Calculations on the reaction Ga(CH3)3(g) → Ga(CH3)2* + CH3* (dissociative adsorption) at two atoms of one trimer (bare As and bare As) on GaAs(111)B-2×2 free of foreign adsorbates (1.66 nm² slab cell) with r2SCAN+rVV10 yield a transition-state interatomic distance of the Ga–As bond made in the reaction of 2.58 Å, a transition-state interatomic distance of the C–As bond made in the reaction of 2.30 Å, a TS bond length of the Ga–C bond that is cleaved of 2.35 Å and a lower bound on ν‡ (imaginary mode, absolute value) of 148 cm-1.